trigonal Al2 Mg3 Pd4 (P3̄m1, trigonal) by HSE03 => electronic density of states near the Fermi level (within about 0.2 eV) 0.315 states/eV per atom
orthorhombic La3 Sb4 Y1 (Cmmm, orthorhombic), Va_Y⁰ center, 32-atom cell, from the pure elements by DFT-HSE06 (remark: doubtful: it includes the strain energy of another functional's geometry) => formation energy E_f 6.18 eV